Calculated properties

In experiments on Fe3Si (D0_3 (AlFe3 type), Fm-3m), the magnetic anisotropy constant is 0.0108 MJ/m³ (0 K). With GGA-PBEsol, we obtain for Fe₃Si (space group P6₃/mmc) (remark: doubtful) a magnetocrystalline anisotropy K per atom (K > 0 for an easy axis) of 0.161 meV atom⁻¹ and a uniaxial magnetocrystalline anisotropy constant Ku (positive for easy axis) of 2.431 MJ/m³.